c-BP was studied in diffusion Monte Carlo on cohesion (with LDA's fixed nodes, against r2SCAN), where its diffusion Monte Carlo correction to the cohesive energy equals -0.08 eV per atom.